DFT results

Crystal; Space group; System; Functional; Result
Ni2PtAl3; P3m1; +1% biaxial strain in the (10-10) plane; PET-MAD-S 1.6 (machine-learned potential); "energy relative to the unstrained cell 2.183 meV/atom; mean in-plane stress, positive in tension 2.578 GPa"
Rb2MgCdF6; Fm-3m, No. 225; +2% biaxial strain in the (001) plane; SevenNet-l3i5+D3(BJ) (machine-learned potential); "energy relative to the unstrained cell 4.858 meV/atom; mean in-plane stress, positive in tension 2.392 GPa"
Pb6S2SeTe3; Pmmm, No. 47; +0.75% biaxial strain in the (001) plane; r2SCAN meta-GGA; "energy relative to the unstrained cell 0.999 meV/atom; mean in-plane stress, positive in tension 0.671 GPa"
GaAl6NAs6; Cm, No. 8; -2.4% uniaxial strain along [100]; DFT (PBEsol); "energy relative to the unstrained cell 2.467 meV/atom; uniaxial stress, positive in tension -1.546 GPa"
SrAg2SeTe; P3m1, No. 156; +3% biaxial strain in the (10-10) plane, other dimensions held; r2SCAN meta-GGA; "energy relative to the unstrained cell 15.15 meV/atom; mean in-plane stress, positive in tension 2.786 GPa"
Fe3Al; Fm-3m; -2% biaxial strain in the (111) plane; PET-OMat-S (machine-learned potential); "energy relative to the unstrained cell 9.677 meV/atom; mean in-plane stress, positive in tension -6.636 GPa"
Ti2Mo2CN; Imm2; -1.5% biaxial strain in the (100) plane; PET-MAD-S 1.6 (machine-learned potential); "energy relative to the unstrained cell 6.817 meV/atom; mean in-plane stress, positive in tension -6.078 GPa"
Ta2TiNb12; I4/m, No. 87; -2.25% uniaxial strain along [001]; PET-MAD-S 1.6 (machine-learned potential); "energy relative to the unstrained cell 2.005 meV/atom; uniaxial stress, positive in tension -1.622 GPa"